DFT results

r²SCAN predicts that Co<sub>5</sub>Li<sub>3</sub>O<sub>10</sub> (C2/m, #12) (remark: the magnetic order is undecided) has a largest atomic moment of 0.42 μB, a magnetisation of 0.00 T, a size of the spin polarisation at Fermi level of 0.0 % and a lead of parallel spins over the best other order of -2 meV per magnetic atom.

r2SCAN+U predicts that ZrMnCl<sub>6</sub> (R-3, #148) has a magnetic moment of 0.00 μB/atom.

r2SCAN+U gives NiCaF<sub>5</sub> (P-1, #2) a formation energy of -2.89 eV/atom.

GGA-PBE predicts that Ni<sub>3</sub>CoLiSi<sub>3</sub> (R3, #146) has a formation energy of -0.54 eV/atom.

r2SCAN+rVV10 gives Sr(OH)F·H<sub>2</sub>O (Cm, #8) a density of 3.00 g/cm³, an energy above competing phases of 59 meV/atom and a cohesive energy of 4.27 eV/atom.

r²SCAN gives SmRhPb (P-62m) a volume of 22.5 Å³/atom.

r²SCAN predicts that Cu<sub>2</sub>LiO<sub>2</sub> (Pnma, #62) has a density of 5.51 g/cm³, an energy above competing phases of -19 meV/atom and a cohesive energy of 4.11 eV/atom.

r2SCANh predicts that SrLu2O4 (Fd-3m) has a calculated band gap of 4.66 eV.

r2SCAN+rVV10 gives CsCl-type thallium(I) chloride a density of 7.29 g/cm³, an energy above competing phases of -217 meV/atom and a cohesive energy of 3.05 eV/atom. As measured, TlCl (Pm-3m) has a density of 7 g/cm³ (288 to 298 K) and a cohesive energy of 508 kJ/mol, or 2.63 eV per atom (heats of formation).

r²SCAN gives Pr10Si6O20(CN2)N4 (P1) a density of 5.59 g/cm³ and an energy above competing phases of 38 meV/atom.

r²SCAN gives WReB8 (P-6m2) a formation energy of -0.22 eV/atom.

r²SCAN predicts that Zn<sub>4</sub>RbSbAs<sub>2</sub> (P4/mmm, #123) has a magnetic moment of 0.00 μB/atom.